Computed values

Within PBE0-D3(BJ)//ωB97X-D3(BJ), the gas-phase protolysis Ni(EtCp)2 + HI → Ni(EtCp)I + EtCpH (EtCpH: 1-ethylcyclopentadiene) (remark: the same calculation in ωB97M-V missed its lab check on activation energies) is found to have an activation enthalpy at 298 K relative to the separated reactants on the triplet surface of 28.6 kJ/mol.